Computed values

* 4H-SiC (P63mc) with Pb on 2.78% of the C sites (1.3×10²¹ cm⁻³), periodic array of neutral dopants, site beside 4 Si (hexagonal), at the undoped r2SCAN lattice, site symmetry 3m: r2SCAN meta-GGA (remark: not checked against measurements; another form is close in energy, and other methods may prefer it) average Pb nearest-neighbor distance 2.291 Å, minimum nearest-neighbour distance of Pb 2.287 Å, longest Pb nearest-neighbor bond length 2.302 Å, distance of Pb from the ideal lattice position 0.03 Å, avg. NN bond length of the replaced host atom (undoped) 1.886 Å, average linear lattice expansion if the cell were free to relax 1.156 %